DFT (r2SCAN) run on delafossite PdRhO2 finished: density of states within about 0.4 eV of the Fermi level = 0.203 states/eV per atom
hybrid DFT (HSE06) run on Sn3Ge2Pb7 [Cm] finished: density of states within about 0.4 eV of the Fermi level = 0.178 states/eV per atom
DFT (PBEsol) run on δ-WN [P-6m2] finished: density of states within about 0.4 eV of the Fermi level = 0.516 states/eV per atom, shear modulus (Hill average) = 180.4 GPa, Young's modulus (Hill average) = 471.6 GPa, elastic constant C11 = 685.1 GPa, elastic constant C12 = 207.9 GPa, elastic constant C13 = 285.2 GPa [measured: WN (phase not stated): Young's modulus = 390 GPa (single crystal)]
DFT (PBEsol) run on Pt3PdZn2Si4 [No. 5] finished: density of states within about 0.4 eV of the Fermi level = 0.287 states/eV per atom, shear modulus (Hill average) = 58.18 GPa, Young's modulus (Hill average) = 154.9 GPa, highest zone-centre vibration of the computed cell = 434.0 cm⁻¹, energy of mixing from ZnPt2Si2 and ZnPd2Si2 in the C2/m structure = -3.569 meV/atom, Poisson's ratio (Hill average) = 0.331
MGGAC run on InPtMg [No. 216] finished: density of states within about 0.4 eV of the Fermi level = 0.420 states/eV per atom
rev-vdW-DF2 run on MoNb2Hf [No. 65] finished: density of states within about 0.4 eV of the Fermi level = 1.153 states/eV per atom
DFT (LDA) run on Al2Co [No. 225] finished: density of states within about 0.4 eV of the Fermi level = 0.578 states/eV per atom
OFR2 run on Ni3Ti [No. 69] finished: density of states within about 0.4 eV of the Fermi level = 0.942 states/eV per atom
DFT (r2SCAN) run on Co3ScB2 [No. 191] finished: density of states within about 0.4 eV of the Fermi level = 0.559 states/eV per atom, highest zone-centre vibration of the computed cell = 721.0 cm⁻¹
BEEF-vdW run on Pt2RuSc3 [No. 12] (remark: doubtful: the cells may differ in a second way, such as a distortion that only some of them made, so their differences needn't come from the stated change) finished: density of states within about 0.4 eV of the Fermi level = 0.555 states/eV per atom
r²SCAN-L run on Mo3TiSi2C6 [No. 156], -0.75% uniaxial strain along [0001] finished: density of states within about 0.4 eV of the Fermi level = 0.447 states/eV per atom, energy relative to the unstrained cell = 0.648 meV/atom, uniaxial stress, positive in tension = -2.319 GPa
optB86b-vdW run on ZrRuIrIn [I-4m2] finished: density of states within about 0.4 eV of the Fermi level = 0.244 states/eV per atom
hybrid DFT (HSE06) run on Au2SiBi2 [No. 11] finished: density of states within about 0.4 eV of the Fermi level = 0.300 states/eV per atom
hybrid DFT (HSE06) run on rock-salt ScS [Fm-3m] finished: density of states within about 0.4 eV of the Fermi level = 0.412 states/eV per atom
DFT (r2SCAN) run on VAu4 [Fmmm] finished: density of states within about 0.4 eV of the Fermi level = 0.626 states/eV per atom
r²SCAN+D3(BJ) run on ordered AuPSe1.5S0.5 [No. 8] finished: density of states within about 0.4 eV of the Fermi level = 0.132 states/eV per atom, highest zone-centre vibration of the computed cell = 493.7 cm⁻¹